Calculated properties

formula	symmetry	functional	formation energy [eV/atom]
TiRu3B2	No. 59	r2SCAN meta-GGA	-0.49